Computed values

| crystal | case | method | result |
|---|---|---|---|
| reactant complex of the gas-phase ligand exchange Mo(N(CH3)2)4 + Al(CH3)2Cl → Mo(N(CH3)2)3Cl + Al(N(CH3)2)(CH3)2 | singlet state | ωB97X-D3(BJ) (ωB97X-V for some structures) | entropy at 298 K and 1 bar relative to the separated reactants -217.5 J/(mol K) |
| reactant complex of the gas-phase ligand exchange Pt(MeCp)(CH3)3 + AlH3 → PtH(CH3)3 + AlH2(MeCp) | singlet state | ωB97X-D3(BJ) | entropy at 298 K and 1 bar relative to the separated reactants -183.5 J/(mol K); Pt-Al distance (additional bond between the two reactants) 2.85 Å; Pt-Al Mayer bond order (additional bond between the two reactants) 0.22; total Hirshfeld charge on the first reactant's atoms 0.32 e |
| product complex of the gas-phase reaction Si(CH3)2(N(CH3)2)2 + HOSiH2OSiH2OH → Si(CH3)2(N(CH3)2)(OSiH2OSiH2OH) + HN(CH3)2 | singlet; path: proton relay through the neighboring OH; second reactant: a molecular model of a pair of neighbouring silanols; surface modeled: silica | ωB97X-D3(BJ) | entropy at 298 K and 1 bar relative to the separated reactants -196.6 J/(mol K); total Hirshfeld charge on the first reactant's atoms 0.26 e |
| reactant complex of the gas-phase abstraction Ru(cymene)(tmm) + OH → Ru(cyclo[C(CH(CH2)(CH3))CHCHC(CH3)CHCH])(tmm) + H2O | doublet; cymene: p-cymene, tmm: trimethylenemethane | ωB97X-D3(BJ) | entropy at 298 K and 1 bar relative to the separated reactants -119.3 J/(mol K); Ru-O distance (additional bond between the two reactants) 1.92 Å; Ru-O Mayer bond order (additional bond between the two reactants) 0.89; total Hirshfeld charge on the first reactant's atoms 0.27 e; net spin population on the first reactant's atoms 0.90 |
| reactant complex of the gas-phase ligand exchange SiH3N(CH3)2 + Al(C2H5)3 → SiH3CH2CH3 + Al(N(CH3)2)(C2H5)2 | singlet state | ωB97X-D3(BJ) | entropy at 298 K and 1 bar relative to the separated reactants -205.5 J/(mol K); total Hirshfeld charge on the first reactant's atoms 0.30 e |
| the reactant complex of the gas-phase insertion WH2Cp2 + SiCl2 → WH(SiHCl2)Cp2 | singlet | ωB97X-D3(BJ) | entropy at 298 K and 1 bar relative to the separated reactants -164.6 J/(mol K); total Hirshfeld charge on the first reactant's atoms 0.37 e |
| product-side complex on the gas-phase silylation pathway from Nb(CH3O)5 + SiH4 to Nb(CH3O)4(SiH3) + CH3OH | singlet state | ωB97X-D3(BJ) | entropy at 298 K and 1 bar relative to the separated reactants -146.9 J/(mol K); total Hirshfeld charge on the first reactant's atoms 0.08 e |
| the product complex of the gas-phase ligand exchange MoOCl3 + AlH3 → MoH(O)Cl2 + AlH2Cl | doublet | ωB97X-D3(BJ) | entropy at 298 K and 1 bar relative to the separated reactants -154.5 J/(mol K); Mo-Al distance (additional bond between the two reactants) 2.92 Å; Mo-Al Mayer bond order (additional bond between the two reactants) 0.28; Mo-H distance (additional bond between the two reactants) 1.79 Å; Mo-H Mayer bond order (additional bond between the two reactants) 0.56; Cl-Al distance (additional bond between the two reactants) 2.23 Å |